Li$_{2}$GeO$_{3}$ in #36, (100) facet, 9.7 Å thick | PBE+D3(BJ) (remark: doubtful: it includes the strain energy of another functional's geometry) | surface energy 0.95 J/m²
rutile MoO$_{2}$ in #136, (001) facet, 8.0 Å thick | GGA-PBEsol | surface energy 1.41 J/m²
monoclinic TiNi, (010) facet, 11.9 Å thick | r2SCAN+rVV10 (remark: doubtful: it includes the strain energy of another functional's geometry) | surface energy 2.65 J/m²
ordered In$_{0.5}$Ga$_{0.5}$N in #156, (11$\bar{2}$0) facet, 10.1 Å thick | PBE+D3(BJ) (remark: doubtful: it includes the strain energy of another functional's geometry) | surface energy 1.57 J/m²
ordered Zr$_{0.5}$Ti$_{0.5}$Si in #31, (010) facet, 6.7 Å thick | GGA-PBE (remark: doubtful: it includes the strain energy of another functional's geometry) | surface energy 2.40 J/m²
CoTiSi in #62, (010) facet, 7.3 Å thick | GGA-PBEsol | surface energy 2.88 J/m²
ordered CdS$_{0.2}$Te$_{0.8}$ in #160, (11$\bar{2}$0) facet, 6.9 Å thick | PET-MAD-S 1.6 (machine-learned potential) | surface energy 0.30 J/m²
CuAuZr$_{2}$Hf$_{2}$ in #12, (100) facet, 22.5 Å thick | GGA-PBE (remark: doubtful: it includes the strain energy of another functional's geometry) | surface energy 2.29 J/m²
ordered Mg$_{0.5}$Zn$_{0.5}$O in #12, (010) facet, 7.5 Å thick | rigid-ion Morse (force field) | surface energy 1.98 J/m²
Au in Im-3m, (001) surface, 8.3 Å film | EAM (force field) | surface energy 0.71 J/m² [measured: Au (fcc, Fm-3m): mean surface energy = 1.4 J/m²]
cubic CdS in #216, (110) facet, 12.6 Å thick | Stillinger-Weber (force field) | surface energy 0.92 J/m²
CoVSi in #62, (010) facet, 3.5 Å thick | DFT-LDA (remark: doubtful: it includes the strain energy of another functional's geometry) | surface energy 2.98 J/m²